Formula, Symmetry, System, Functional, Remark, Result
silicon (Si), "Fd3̄m, #227", "interstitial potassium atom at the Frank partial dislocation bounding an extrinsic stacking fault, Burgers vector 1/3⟨111⟩, line along ⟨110⟩, fault plane (111), core structure: 5/7 ring, with every atom fourfold, one defect per 15.4 Å of line", r2SCAN, not checked against measurements, "charge transition level ε(+1/0) at the dislocation core, relative to the bulk VBM 0.20 eV; Fermi level above the bulk VBM at which the defect in the bulk changes between charge states +1 and -1 0.56 eV"
silicon carbide (SiC), "P6₃mc, #186", "C-site B impurity at the basal 90° Shockley partial dislocation with Si core, 4H polytype, Burgers vector 1/3⟨1-100⟩, line along ⟨11-20⟩, glide plane (0001), core structure: glide set, with the single-period reconstruction, one defect per 12.3 Å of line", r2SCAN, not checked against measurements, "charge transition level ε(+1/0) at the dislocation core, relative to the bulk VBM 1.15 eV; charge transition level ε(0/-1) at the dislocation core, relative to the bulk VBM 1.21 eV; Fermi level above the bulk VBM at which the defect in the bulk changes between charge states 0 and -1 0.35 eV"
gallium arsenide (GaAs), "F4̄3m, #216", "Si substituting for Ga at the As core of a 30° Shockley partial, Burgers vector 1/6⟨112⟩, line along ⟨110⟩, glide plane (111), core structure: glide set, with its core atoms paired along the line, one defect per 16.0 Å of line", HSE06 on r²SCAN geometries, "not checked against measurements; includes the potential of a charged line, which depends on the cell", "charge transition level ε(+1/-1) at the dislocation core, relative to the bulk VBM 0.69 eV"